Within DFT-PBE, NiCo2Mn3 (space group P4/mmm, #123) (biaxially strained by +0.8% in the (001) plane) is found to have a volume of 12.0 Å³/atom.

Within DFT-PBE, Si5C3Ge2 (space group I-4m2) (+2.4% uniaxial strain along [001]) is found to have a density of states within about 0.2 eV of the Fermi level of 0.230 states/eV per atom and a uniaxial stress, positive in tension of 3.617 GPa.

Within WC, B1 ZrN is found to have a density of states within about 0.2 eV of the Fermi level of 0.337 states/eV per atom and a mean Fermi velocity of 10.10 10⁵ m/s.

MnP-type NiSi (+1% uniaxial deformation along [010]) was studied in WC, where its density of states within about 0.2 eV of the Fermi level equals 0.252 states/eV per atom.

Within DFT (LDA), CdAu2Ni4Li (space group Pmmm, #47) (remark: doubtful) is found to have a density of states within about 0.2 eV of the Fermi level of 0.899 states/eV per atom.

Within DFT (LDA), BiCd2 (space group P6/mmm, #191) (in the In2Bi lattice) (remark: doubtful) is found to have a mean Fermi velocity of 8.249 10⁵ m/s.

Within MACE-MPA-0 (machine-learned potential), NiKCsF6 (space group F-43m, #216) (in the CsRbNiF6 lattice) (remark: without LO-TO splitting) is found to have a highest zone-center phonon frequency of 500 cm-1.

Al3Cu3Ni2 (space group P4mm, #99) (external pressure of 10 GPa) was studied in DFT-PBE, where its density of states within about 0.2 eV of the Fermi level equals 0.376 states/eV per atom.

CdAl2CGe (space group P3m1) was studied in DFT-PBE, where its density of states within about 0.2 eV of the Fermi level equals 0.299 states/eV per atom.

Within DFT (LDA), Se (space group Pmma, #51) (biaxially strained by -0.75% in the (010) plane) is found to have a density of states within about 0.2 eV of the Fermi level of 0.485 states/eV per atom.

Within hybrid DFT (HSE06), PtCrS4 (space group P2/m, #10) (+3% biaxial strain parallel to (100), zero out-of-plane strain) is found to have a net magnetic moment of 0.46 μB/atom.

Within DFT-PBE, LiSbTi2S6 (space group R3, #146) (uniaxial [0001] strain of +1.5%, laterally clamped) (remark: doubtful) is found to have a hole mass (harmonic mean over directions) of 1.940 m_e.